First-principles data

Formula & Symmetry & Method & R(450 nm) [%] & R(550 nm) [%] & R(633 nm) [%] & R(650 nm) [%] \\
\hline
tetragonal Mg & I4/mmm, no. 139 & DFT (r2SCAN) & 92 & 91 & 92 & 92 \\
tetragonal Al3LaY2 & P4/mmm, no. 123 & DFT (r2SCAN) & 60 & 63 & 62 & 62 \\